decomposition of SiHBr₃* into SiHBr₂* and Br* over Si/Ti-terminated TiSi₂(131) in the C54 phase (lattice constants ordered a < b < c); rev-vdW-DF2 (remark: it probably has a faster way to split; further bonds break past the saddle); Br–Si distance in the transition state, breaking bond: 2.45 Å; magnitude of the imaginary vibrational wavenumber at the saddle point, slab kept rigid: 48 1/cm; net adsorbate charge at the transition state from Bader analysis: -0.43 e; zero-point energy correction to the forward activation energy: -0.04 eV
Si–Si scission by aqueous N(CH₃)₄⁺/OH⁻ in SiH(SiH₃)(OH)-SiH₃ (Si cluster model), 3 further explicit waters, etchant at 1 mol/L, its parts already together, associative path; LC-ωPBE-D3(BJ)/SMD//B3LYP-D4 (remark: this method missed its lab check); ΔG_PC relative to isolated reactants (T = 25 °C): -94.7 kJ/mol
SiH₂I₂* → SiHI₂* + H* on Br-precovered, Si-terminated tetragonal WSi₂(112) (6.4 Br/nm²), 1.24 nm² cell; harmonic transition-state theory on r2SCAN+rVV10//rev-vdW-DF2 (remark: the same calculation in rev-vdW-DF2 missed its lab check on clean surfaces' barriers; the layer has a lower arrangement that the search missed; the surface itself rearranges; the layer rearranges into a higher form than its reference, and a lower one may exist); log10 of the probability of reaction per impinging gas molecule at 300 °C, provided the layer does not block it: -15.9
(0001) face of beta-Si₃N₄ carrying 6.0 NH₂ and 6.0 NH groups per square nanometer, etch step (*N)2(*NH)SiCl + HF(g) → (*N)(*NH)SiClF + *NH (HF breaking the Si-N back bond (to *N)), 1.50 nm² cell; HSE06-D3(BJ)//r2SCAN+rVV10 (remark: r2SCAN+rVV10 missed its lab check on barriers; a higher saddle may lie on the way; the saddle covers only a later part of the step; the saddle covers only part of the step); backward activation energy E_a,b: 0.73 eV
gaseous ClOF, name: fluorooxochlorine; binary-encounter-Bethe (BEB) theory on G0W0 levels//ωB97X-D3(BJ) (remark: not checked against measurements); rate coefficient for ionization by electron impact (Maxwell–Boltzmann distribution, k_BT_e = 2 eV): 5.8e-17 m³/s; rate coefficient for ionization by electron impact (Maxwell–Boltzmann distribution, k_BT_e = 3 eV): 5.8e-16 m³/s; rate coefficient for ionization by electron impact (Maxwell–Boltzmann distribution, k_BT_e = 5 eV): 4.7e-15 m³/s; rate coefficient for ionization by electron impact (Maxwell–Boltzmann distribution, k_BT_e = 10 eV): 3e-14 m³/s
amorphous In-Ga mixed oxide with a molar In-to-Ga ratio of 1:2, O atom (bonded to 1 In and 2 Ga at 1.85 to 2.13 Å) (the 2nd highest in coupling of 3 such), defect-free, quenched sample 8; r2SCAN with semicore states (remark: such values missed their lab check; a learned potential made the glass); ¹⁷O QCC (C_Q): 5.97 MHz
near-interfacial V_O center in the Al₂O₃ (amorphous)/β-Ga₂O₃(2̄01) stack, 3.3 Å into the β-Ga2O3 from interface 1, total charge +2, reaction: H in the O vacancy + H on a nearby anion → the vacancy + H2; r2SCAN + transition-state theory with a kT/h prefactor (remark: one path at one site in one model; not checked against measurements); order of magnitude, log10(k/s⁻¹), of the forward rate with zero-point vibrational energy correction at 125 °C: -5.9; order of magnitude, log10(k/s⁻¹), of the forward rate with zero-point vibrational energy correction at 400 °C: 2.0; log10 of the ZPE-corrected reverse rate constant in s⁻¹ at 125 °C: 0.7; log10 of the ZPE-corrected reverse rate constant in s⁻¹ at 400 °C: 5.9
stack of two WSSe monolayers with opposing dipoles (Se-W-S/S-W-Se) in the AbA BcB arrangement, under a vertical pressure of 2 GPa, sites lettered from the bottom, anions in capitals; r2SCAN+rVV10 (remark: not checked against measurements); perpendicular distance between facing atomic planes of neighbouring layers: 2.890 Å; electrostatic potential step Δφ across the slab (vacuum above minus below): -95.0 mV; wavenumber of the rigid-layer shear mode: 20.5 1/cm; out-of-plane rigid-layer mode frequency: 36.8 1/cm; VB splitting at K (top two bands): 102 meV; interlayer electrostatic potential difference (top minus bottom, averaged over each layer's atoms): -94.1 mV
m-HfO₂, defect pair of a titanium atom occupying a hafnium lattice site and a zirconium atom occupying a hafnium lattice site, charge +1, spin 1/2, about C1 symmetry, nucleus: O with 3 Hf at 2.03 to 2.19 Å, 2.76 Å from the atom with the most spin; PBEsol on HSE06 geometries; ¹⁷O isotropic hyperfine coupling constant: -4.66 MHz; uniaxial hyperfine constant b of the oxygen-17 nucleus (A∥ = a + 2b): -9.57 MHz; integrated spin magnetization in the atom's Voronoi volume: 0.061 electrons
amorphous In-Zn mixed oxide with a molar In-to-Zn ratio of 2:1, O atom (bonded to 3 In and 1 Zn; 3.92 Å from the defect) at an O vacancy holding two H (charge 0; as two H on metals; the missing O was bonded to 4 In; nearest metals In at 2.1 Å, In at 2.3 Å, In at 2.4 Å, In at 2.8 Å and Zn at 3.7 Å); LAK on r2SCAN geometries (remark: such values missed their lab check; a learned potential made the glass; the sign means little, as η is near 1); ¹⁷O QCC (C_Q): -3.05 MHz
Pb2ZrTiO6 (R3m), Ni on Ti's site; r2SCAN with HSE06 band edges (remark: a charge may not be stable; this method missed its lab check); maximum stable charge state, q_max: 2 e
initially clean TiN(100) in which N is replaced by 3 Cl, 1.4 per square nanometre, recoil ejection of TiCl from the surface, kick along the outward normal to the group TiCl as a whole with ligands that it shared with its neighbours, which has 4 Ti-N and 3 Cl-Ti bonds to the surface and whose Ti lies 2.53 Å below the highest atom, 0.71 nm² cell at 0 K, one trajectory after a recoil of 9.946 eV, the departing fragment being the kicked atoms with any ligands that hung on them, less any that have broken away; r2SCAN molecular dynamics; inward force on the departing fragment at 100.04 fs: 0.21 eV/Å; inward force on the departing fragment at 118.9 fs: -0.50 eV/Å; inward force on the departing fragment at 135.15 fs: 1.09 eV/Å; inward force on the departing fragment at 154.79 fs: 2.58 eV/Å; inward force on the departing fragment at 180.05 fs: 2.83 eV/Å
antiparallel bilayer of H-WTe2 on HfS2 in AbC AcA stacking, sites lettered from the bottom, anions in capitals, strained to a common lattice; r2SCAN+rVV10 (remark: not checked against measurements; rough, as the gap is nearly or fully closed); perpendicular distance between facing atomic planes of neighbouring layers: 3.273 Å; electrostatic potential step Δφ across the slab (vacuum above minus below): 271.4 mV; wavenumber of the rigid-layer shear mode: 15.0 1/cm; out-of-plane rigid-layer mode frequency: 27.4 1/cm; transferred electron density Δn (bottom layer → top layer): -8.18 ×10¹² cm⁻²
amorphous indium gallium zinc oxide with an atomic ratio of In:Ga:Zn = 2:1:3, Zn atom (bonded to 4 O at 1.92 to 2.06 Å), defect-free, quenched sample 7; r2SCAN with semicore states (remark: such values missed their lab check; a learned potential made the glass); QCC C_Q for Zn-67: 25.3 MHz
mixed H/Br-terminated Ge(100)-(2×1), made from the one-H-per-dimer-atom surface by replacing 1.6 H per nm² with Br, 1.28 nm² cell; r2SCAN+rVV10; Q_Bader (mean, before modification) of surface Ge that ends up bonded to 1 added Br: 0.31 e; average Bader charge on surface Ge atoms with 1 added Br, after surface modification: 0.37 e; mean d(Ge–Ge) of intact back bonds, pre-modification, surface Ge receiving 1 added Br: 2.463 Å; avg. Ge-Ge back bond length, modified surface, intact bonds, surface Ge with 1 added Br: 2.469 Å
clean (101) face of TiO₂ in the anatase structure, surface Ti atom (bonded to 5 O, and to Cl of the adsorbate; 0.8 Å below the adsorbate-free surface's top heavy atom; one of 2 alike) beside intact adsorbed SiHCl3, coverage 0.86 per nm²; r2SCAN+rVV10 (remark: at best metastable, as a reacted form is lower); smallest bonded Ti–O distance: 1.79 Å; d_max(Ti–O): 2.03 Å; Ti–Cl bond length to the adsorbate: 2.97 Å
gas-phase dissociative ionization e⁻ + BMe2(NHtBu) → BMe(NHtBu)⁺ + CH3 + 2 e⁻; CCSD(T)//ωB97X-D3(BJ) (remark: not checked against measurements); E_th (thermochemical, 0 K): 9.89 eV
Langmuir–Hinshelwood step TaF₅* + H* → TaF₄* + HF* on H-precovered (13.8 H per nm²), Si-terminated TaSi₂(101̄2), 1.53 nm² cell; harmonic transition-state theory on optB88-vdW//rev-vdW-DF2 (remark: the same calculation in rev-vdW-DF2 missed its lab check on clean surfaces' barriers; the surface itself rearranges; the barrier may be too high, as the path starts above the reactants' lowest state; the layer rearranges into a higher form than its reference, and a lower one may exist; the barrier may be too low, as DFT didn't follow the whole path; DFT didn't follow the whole path; may be too fast, as any rise to the separated fragments isn't counted); log10 of the forward reaction rate per site in s⁻¹ at unit coverages and 200 °C: -8.9; log10 of the forward reaction rate per site in s⁻¹ at unit coverages and 300 °C: -5.0; log10 of the forward reaction rate per site in s⁻¹ at unit coverages and 400 °C: -2.3
zinc blende Zn0.67Mg0.33O with Ge on 4.17% of the cation sites and compensating vacancies on 4.17% of the cation sites, stress-free, one quasi-random Zn28Mg16Ge2O48 cell; r2SCAN+rVV10; ECN(O): 3.7; mean O bond length: 1.945 Å
cubic Y2O3 (Ia-3), Hf on Y's site next to Zr on Y's site, charge +1, spin 1/2, on the Y site with 6 O at a mean 2.28 Å and the Y site with 6 O at a mean 2.28 Å, about C1 symmetry, nucleus: O with 4 Y at 2.23 to 2.30 Å, 4.45 Å from the atom with the most spin; DD-PBE0 on HSE06 geometries; ¹⁷O isotropic hyperfine coupling constant: -11.1 MHz; uniaxial hyperfine constant b of the oxygen-17 nucleus (A∥ = a + 2b): -3.19 MHz; C_Q(¹⁷O): -0.76 MHz; integrated spin magnetization in the atom's Voronoi volume: 0.055 electrons
aqueous reaction Si(NHSiH₃)₂(NH₂)-NHSiH₃ + F⁻ + NH₄⁺ (Si–N cleavage, silicon nitride cluster model), 3 further explicit waters, etchant at 1 mol/L, its parts already together, associative path; PBE0-D3(BJ)/SMD//B3LYP-D4 (remark: this method missed its lab check; the change with temperature is unreliable; probably overstates the barrier, as another protonated group would leave first; ωB97M-V's Si-N barriers are far below those from measured etch rates); log10(k_Eyring/s⁻¹) per bond at 80 °C with 1 mol/L pre-associated etchant: 3.7
reaction AlCl₃* → AlCl₂* + Cl* on Al/Co-terminated CoAl(110) precovered with 6.6 Cl per nm², 0.91 nm² cell; r2SCAN+rVV10//rev-vdW-DF2 (remark: the same calculation in rev-vdW-DF2 missed its lab check on clean surfaces' barriers; the saddle has no imaginary mode on a rigid slab; the energy of spin polarization is rev-vdW-DF2's; the layer rearranges into a higher form than its reference, and a lower one may exist; the slab's lower magnetic state isn't used); transition-state destabilization relative to the clean surface, both energies referenced to the gas (positive = less stable): 1.63 eV
amorphous Ga-Zn mixed oxide with a molar Ga-to-Zn ratio of 2:1, Zn atom (bonded to 4 O; 3.58 Å from the defect) at an O vacancy holding one H (charge +1; as H on metal; the missing O was bonded to 3 Ga; nearest metals Ga at 1.8 Å, Ga at 1.9 Å, Ga at 2.9 Å, Ga at 3.5 Å and Zn at 3.5 Å); DFT-r2SCAN (remark: not checked against measurements; a learned potential made the glass; without the cell's charged background, about 0.2 eV higher per unit of positive charge; with the core hole its sign may differ); ΔE_B(Zn 1s, initial state) with respect to the pristine-film Zn average: 0.35 eV; initial-state Zn 1s core-level binding energy shift relative to the same atom in the defect-free structure: -0.03 eV
clean InAs(110), Mo atom (in ClMoO2; bonded to 2 O and Cl, and to As of the surface) of the adsorbed product of the step MoO2Cl2 → MoO2Cl* + Cl*, coverage 0.64 per nm²; r2SCAN+rVV10 (remark: the product may have lower forms); d_Mo-O: 1.72 Å; d_Mo-Cl: 2.24 Å; molybdenum–arsenic bond distance to the surface: 2.45 Å; perpendicular height above the outermost heavy atom of the adsorbate-free substrate: 1.1 Å